Computed values

At the r2SCAN level, HfPd2Cu (space group P4/mmm, no. 123) shows a mean interband ε2 from 800 to 2500 nm of 17.
At the r2SCAN level, Cu14ZnGe (space group Amm2, no. 38) shows a nearest neighbours (Cu–Cu) of 2.52 Å, a nearest neighbours (Cu–Ge) of 2.54 Å and a nearest neighbours (Cu–Zn) of 2.54 Å.
According to r2SCAN, HfTi2Te (space group Pnma, no. 62) has a volume of 19.6 Å³ per atom.
At the r2SCAN level, VFeP (space group Pnma, no. 62) shows a bulk modulus of 227 GPa.